Simulation summary

| Crystal | Symmetry | System | Theory | Remark | Result |
|---|---|---|---|---|---|
| α-aluminum(III) oxide | R-3c, No. 167 | Hf–Hf defect pair (Hf_Al–Hf_Al), charge -1, spin 1/2, about Ci symmetry, nucleus: O with 2 Al at 1.74 to 1.83 Å and 2 Hf at 2.09 to 2.11 Å, 2.09 Å from the atom with the most spin, mean of 2 alike | r2SCAN on HSE06 geometries | in a test radical the isotropic part was over 25% off the all-electron value | ¹⁷O isotropic hyperfine coupling constant -4.46 MHz; ¹⁷O anisotropic HFCC A_aniso (A∥ = A_iso + 2A_aniso) -3.92 MHz |
| reactant adduct of the vapor-phase abstraction step RuH2(PF3)4 + H → RuH(PF3)4 + H2 | - | doublet state | r2SCAN-D4//ωB97X-D3(BJ) | not checked against measurements | H_rel (298 K, separated reactants as zero) -0.8 kJ/mol |
| zinc-blende Ge0.5Si0.5 | - | Co-on-Si substitution (Co_Si), ordered model, charge 0, 1 unpaired electron, Nd = 1·10²⁰ cm⁻³, T = 300 K, relaxation-time approx. | PBEsol (partly with r2SCAN force constants) + T-matrix and Boltzmann transport | the same calculation in r2SCAN missed its lab check; leaves out scattering by the defect's spin or reorientation; rough, as its electronic state depends on the k-points; the real, disordered material conducts heat much less well | frequency below which phonons carry 50% of the heat 1.6 THz; MFP at the 50% point of the phonon thermal conductivity accumulation function 130 nm |
| uncovered (110) face of molybdenum | - | N atom (bonded to 2 C and Hf, and to Mo of the surface; one of 3 alike) of intact adsorbed Hf(NEt2)4, coverage 0.65 × 10¹⁴ cm⁻² | r2SCAN ΔSCF on r2SCAN+rVV10 geometries | not checked against measurements | core-level N 1s binding-energy shift (relative to N bonded to 2 C and Hf in gaseous Hf(NEt2)4, after adding the adsorbate-free surface's work function) 0.72 eV; initial-state part of the N 1s shift (relative to N bonded to 2 C and Hf in gaseous Hf(NEt2)4, after adding the adsorbate-free surface's work function) 2.79 eV; final-state (screening) part of the N 1s shift (relative to N bonded to 2 C and Hf in gaseous Hf(NEt2)4, after adding the adsorbate-free surface's work function) -2.07 eV |